YCoFeSiGe (space group P-4m2), 1 + 1 superlattice; HSE06 (remark: doubtful: it includes the strain energy of another functional's geometry); formation energy from the elements: -0.4 eV/atom
Hf2RuTa2W (space group P4/mmm), SL with (m, n) = (1, 1); PBEsol; formation energy from the elements: -0.3 eV/atom
GeHgSb2 (space group I-42d); OFR2 (remark: doubtful: it includes the strain energy of another functional's geometry); formation energy from the elements: 0.1 eV/atom
Ge2HfO6Zr (space group Pc), SL with (m, n) = (2, 2); PBEsol; formation energy from the elements: -2.6 eV/atom
CoOs3Sc2 (space group R-3m); optB88-vdW (remark: doubtful: it includes the strain energy of another functional's geometry); formation energy from the elements: -0.4 eV/atom
antiperovskite CInSc3; r²SCAN; formation energy from the elements: -0.8 eV/atom
Fe6RuIr (space group P-6m2), 1 + 1 superlattice; SevenNet-0 (machine-learned potential); formation energy from the elements: -0.1 eV/atom
KO2Rb (space group Aem2), SL with (m, n) = (1, 1); PBEsol; formation energy from the elements: -1.1 eV/atom
LaCmBr6 (space group P-6); r²SCAN (remark: doubtful: it includes the strain energy of another functional's geometry); formation energy from the elements: -2.3 eV/atom
Nb5Ru (space group C2/m); PBEsol; formation energy from the elements: -0.2 eV/atom
L12 CrPt3 (space group Pm-3m); MS-B86bl; formation energy from the elements: -0.3 eV/atom
Zn2VSe2S2 (space group P-4), 2 + 2 superlattice; SCAN (remark: doubtful: it includes the strain energy of another functional's geometry); formation energy from the elements: -0.8 eV/atom
GaHf2Ni2Pd2Zn (space group P-4m2), SL with (m, n) = (1, 1); r²SCAN; formation energy from the elements: -0.6 eV/atom
Mo3Nb2Ta4W3 (space group R-3m), SL with (m, n) = (1, 1); HSE06; formation energy from the elements: 0.0 eV/atom
Al6TiZr (space group P4/nmm), SL with (m, n) = (2, 2); PET-OMat-S (machine-learned potential); formation energy from the elements: -0.4 eV/atom
Si2TaTi (space group P21/m), SL with (m, n) = (4, 4); MS-B86bl; formation energy from the elements: -0.6 eV/atom
MnPtS4 (space group C2/m); rev-vdW-DF2; formation energy from the elements: -0.5 eV/atom
Co4GeMn2Si (space group P4/mmm), SL with (m, n) = (1, 1); LDA; formation energy from the elements: -0.3 eV/atom
TiNbPt2Si2 (space group Pmc21), 1 + 1 superlattice; PBEsol; formation energy from the elements: -1.0 eV/atom
HfS4Ti (space group P-6m2), SL with (m, n) = (1, 1); LDA (remark: doubtful: it includes the strain energy of another functional's geometry); formation energy from the elements: -1.4 eV/atom
BaPdAgSb2 (space group P4/nmm); vdW-DF-cx (remark: doubtful: it includes the strain energy of another functional's geometry); formation energy from the elements: -0.7 eV/atom
GaPd2SiSr (space group P4/nmm); HSE06; formation energy from the elements: -0.8 eV/atom
CsCu3KP2Rb (space group R3m), SL with (m, n) = (1, 1); LDA (remark: doubtful: it includes the strain energy of another functional's geometry); formation energy from the elements: -0.3 eV/atom
Nb5Pd (space group P4/mmm); SCAN (remark: doubtful: it includes the strain energy of another functional's geometry); formation energy from the elements: -0.1 eV/atom